{"formula": "NiRhY4(001) slab", "sg": "No. 15", "case": "10.1 Å film", "xc": "HSE06", "calculated energy gap [eV]": 0.0}